Computed values

ωB97M-V/SMD//B3LYP-D4 with 12 explicit outer waters plus a DLPNO-CCSD(T) correction found without them run on complexation equilibrium [Zn(H2O)6]²⁺ + Br⁻ ⇌ [ZnBr(H2O)5]⁺ + H2O in water (remark: the same calculation in ωB97M-V/SMD missed its lab check; the method's mean absolute error on like measurements is 2.3 log units) finished: log K for binding at 25 °C = 0.5
B2GP-PLYP-D3(BJ)//ωB97X-D3(BJ) run on gas-phase dissociative electron attachment e⁻ + HfCpCl2 → HfCpCl⁻ + Cl (remark: not checked against measurements) finished: thermochemical threshold E_th(0 K) = 4.57 eV
r²SCAN run on non-crystalline Ga2O3, O atom (bonded to 3 Ga; 3.68 Å from the defect) at an O vacancy holding two H (charge 0; as two H on metals; the missing O was bonded to 3 Ga; nearest metals Ga at 1.7 Å, Ga at 1.9 Å, Ga at 2.1 Å, Ga at 2.9 Å and Ga at 3.2 Å) (remark: not checked against measurements; a learned potential made the glass; with the core hole its sign may differ) finished: O 1s binding energy shift in the initial-state approximation, relative to the O mean in the pristine film = 0.40 eV, defect-induced initial-state shift in the O 1s binding energy of the same atom = 0.00 eV
rev-vdW-DF2//r2SCAN+rVV10 run on a-Ta2O5 with a surface OH coverage of 4.7 per nm², bis(ethylcyclopentadienyl)ruthenium adsorbed on a full inhibitor layer of bis(dimethylamino)dimethylsilane (bound by SiMe2(NMe2)2 + H* → SiC4H12N* + C2H7N; 3.1 per nm²), less one molecule per cell,, 1.27 nm² cell (remark: not checked against measurements; one patch of a glass that a learned potential made; the slab has a lower form) finished: molecular adsorption energy (negative if bound) = -0.67 eV
r²SCAN run on S-doped (10-11)[1-210] symmetric tilt GB in hcp Ru, substituting on the most open Ru site, one solute atom per 0.66 nm² (remark: this method missed its lab check) finished: dopant or impurity segregation energy, bulk Ru substitutional site as zero (negative if trapped) = -0.28 eV
HSE06 run on intralayer Mo interstitial in freestanding monolayer 2H-MoS2 under 2% biaxial compressive strain (remark: the same atoms are lower as another defect; such values missed their lab check) finished: (+1/0) level relative to the valence band maximum = 0.27 eV, (+1/0) level's depth below the conduction band minimum = 2.23 eV, (+1/0) transition level referenced to vacuum = -6.02 eV, (0/−1) level relative to the valence band maximum = 2.29 eV, (0/−1) level's depth below the conduction band minimum = 0.21 eV, (0/-1) transition level referenced to vacuum = -4.00 eV
HSE06 run on silicon-I, thallium at a substitutional site (Tl_Si), charge 0, spin 1/2, about C3v symmetry, nucleus: Si with 4 Si at 2.35 to 2.36 Å, 6.14 Å from the atom with the most spin, mean of 3 alike (remark: probably depends on the cell's size) finished: ∫(ρ↑ − ρ↓) dV over the atom's Voronoi cell = 0.024 electrons, l = 0 projected spin population in the atom's PAW sphere = 0.001 electrons, p-orbital spin population in the atom's PAW sphere = 0.011 electrons, d-projected spin magnetization within the atom's PAW sphere = 0.001 electrons
CCSD(T)//PBE0-D3(BJ) run on gas-phase reaction AlEt3(NH2Me) → AlEt3 + MeNH2 finished: bond dissociation enthalpy (BDE) at 298 K = 116.3 kJ mol⁻¹